DFT results

TiWAl6 [No. 123] by PBEsol -> density of states within about 0.4 eV of the Fermi level 0.351 states/eV per atom
ordered InP0.2As0.8(100) surface [No. 119], t_film = 6.4 Å by PET-MAD-S 1.6 (machine-learned potential) -> surface energy 0.7 J/m2
Al4Te2SeS [Pm], As substituting for S, 1 in 4 by PET-OMat-S (machine-learned potential) -> substitution energy 1.6 eV
SnC [No. 186], vanadium substitutional on Sn (site 2 of 2), +0.8% equibiaxial strain parallel to (0001), V doping level 6.25% by rVV10 -> net spin moment of the cell 1 μB, largest spin moment on one atom 0.717 μB
LiBO2 [P21/c], (010) surface, 10.9 Å film by r2SCAN -> surface energy 0.7 J/m2
ordered GaTe0.5Se0.5 [No. 8], 2D sheet, 1 layer thick by PBE+D3(BJ) -> energy of formation -0.4 eV/atom
BaSrHfZrO6(100) surface [No. 82], t_film = 8.8 Å by PBEsol -> electron affinity 2.2 eV
phenacite-type Ge3N4(0001) surface, t_film = 4.7 Å by GLLB-SC -> calculated smallest direct gap 1.337 eV
ordered Hf0.25Zr0.75O2 [No. 121], neutral H_i defect, 24-atom supercell, referenced to the pure elements by SCAN (remark: doubtful: it includes the strain energy of another functional's geometry) -> defect formation energy 2.9 eV
HfNi2Si2(100) surface [No. 139], t_film = 7.4 Å by PBE -> work function 4.8 eV
Li2Pd7Pt5Cd2 [No. 121] by PBEsol -> density 13.78 g/cm³, mean distance to the nearest neighbour 2.703 Å, lattice constant a 5.502 Å, lattice constant c 15.60 Å, mean distance from Pt to its 12 nearest neighbours 2.745 Å, mean distance from Pd to its 12 nearest neighbours 2.759 Å
Hf3ZrSe4Te4, 2D sheet by PBE -> work function 4.8 eV
WMoGeSi3 [No. 38] by PET-OMat-S (machine-learned potential) -> energy of formation -0.3 eV/atom
Rb2SnF6(10-10) surface [No. 164], t_film = 10.7 Å by RPBE -> calculated band gap 5.5 eV
YCl [No. 166], 2D sheet, 1 layer thick by r2SCAN+rVV10 -> density of states within about 0.2 eV of the Fermi level 1.801 states/eV per atom
TaPbS2 [No. 194], neutral V_S defect, 32-atom supercell, referenced to the pure elements by PBE (remark: doubtful: it includes the strain energy of another functional's geometry) -> defect formation energy 2.9 eV
w-BN(11-20) surface, t_film = 6.4 Å by HSE06@PBE -> calculated band gap 5.0 eV; vs experiment: bulk BN (h-BN, P63/mmc): band gap 5.97 eV (approximate)
ZrSn2 [Fddd], (010) surface, 9.7 Å film by PBE -> surface energy 1.1 J/m2
fluorite-type NiSi2(110) surface, t_film = 11.4 Å by r2SCAN -> surface energy 1.2 J/m2
TiV3Co8Sn4 [No. 221] by PBEsol (remark: doubtful: the smearing may have much effect on the result) -> net moment 0.7 μB/atom
ScAgS2 [R3m], (11-20) surface, 7.4 Å film by PBE -> calculated band gap 1.7 eV
Ga2Al2NAs2P [Pm] by PET-MAD-S 1.6 (machine-learned potential) -> energy of formation -0.4 eV/atom
Pb2HfTiO6 [No. 25], neutral Pb_i defect, 30-atom supercell, referenced to the pure elements by PBE (remark: doubtful: it includes the strain energy of another functional's geometry) -> defect formation energy 8.2 eV
Hf2ZrC3 [P-3m1], (10-10) surface, 8.5 Å film by PBEsol -> density of states within about 0.2 eV of the Fermi level 0.640 states/eV per atom
Pb2SeTe [R-3m], neutral Te-on-Pb antisite (next to 3 Se and 3 Te), 32-atom cell, from the pure elements by PET-OMat-S (machine-learned potential) -> defect formation energy 1.8 eV
ReW2MoTe8 [No. 6] by PBE+D3(BJ) -> density 9.398 g/cm³, mean distance to the nearest neighbour 2.721 Å, lattice constant a 6.278 Å, lattice constant b 3.450 Å, lattice constant c 13.67 Å, β of the conventional cell 94.27 °
Co2C(001) surface [No. 58], t_film = 4.2 Å by LDA -> density of states within about 0.2 eV of the Fermi level 1.753 states/eV per atom
ordered Si1.5Ge0.5C(110) surface [No. 20], t_film = 9.1 Å by PBE -> electron affinity 4.1 eV
MoCoSi, (110) slab, ≈8-Å-thick layer with the outermost Co substituted by Ir, indices in the ordered crystal's lattice basis by PBE (remark: doubtful) -> density of states within about 0.2 eV of the Fermi level 0.318 states/eV per atom
SrCl2 [No. 58] by PBEsol -> calculated smallest direct gap 5.263 eV; vs experiment: SrCl2 (Fm-3m): band gap 7.5 eV
In2ScN3 [No. 36] by MACE-MPA-0 (machine-learned potential) -> energy of formation -0.5 eV/atom
Si9C [No. 160], neutral V_Si defect (site 8 of 9), 40-atom supercell, C-rich conditions by SevenNet-l3i5 (machine-learned potential) -> defect formation energy 2.0 eV